First-principles data

* Si on Hf's site near the interface of amorphous HfO2 on amorphous In3GaZn2O8, 2.5 Å into the amorphous HfO2 from interface 1, at a site bonded to 8 O: HSE06 (remark: one site in one model; involves a charge at which the stack's own anions bond to each other; not converged with the cell's size; this method missed its lab check) defect level (+2/0) above E_V of a-In3GaZn2O8 1.08 eV, trap depth below the conduction band of amorphous In3GaZn2O8, +2/0 transition 1.18 eV, defect level (+2/0) above E_V of a-HfO2 1.52 eV, trap depth below the conduction band of amorphous HfO2, +2/0 transition 4.03 eV
* N replacing O near the interface of an amorphous Al2O3 layer on amorphous In3GaZn2O8, 0.2 Å into the amorphous Al2O3 from interface 1, at a site bonded to 3 Al: r²SCAN (remark: one site in one model; a metastable level in HSE06; the same calculation in HSE06 missed its lab check) defect level (+1/0) above E_V of a-In3GaZn2O8 0.66 eV, defect level (0/-1) above E_V of a-In3GaZn2O8 0.63 eV